Computed values

LAK on r²SCAN geometries gives a Zn atom (neighbours O at 1.97, 2.01, 2.06 and 2.08 Å; nearest metal Ga at 2.84 Å; 2.54 Å from the defect) at an O vacancy (charge +2; the missing O was bonded to 2 In and 2 Zn; nearest metals In at 2.4 Å, Zn at 2.4 Å, In at 2.4 Å, Zn at 2.5 Å and Zn at 3.2 Å) in amorphous InGaZnO4 quenched at 270 K/ps (remark: such values missed their lab check; a learned potential made the glass) a quadrupole coupling C_Q of ⁶⁷Zn of -15.3 MHz and a field-gradient asymmetry η of 0.80.